DFT results

Compound, Space group, Theory, Remark, Heat of formation [eV atom⁻¹]
HfMoC₂, "P4/mmm, #123", DFT (r2SCAN), doubtful: it includes the strain energy of another functional's geometry, -0.5
ZrTi₃O₈, "P2/m, #10", DFT-PBEsol, -, -3.2